Calculations on AlIn5P6 (P-4m2) with DFT-PBEsol yield a volume of 24.5 A^3/atom.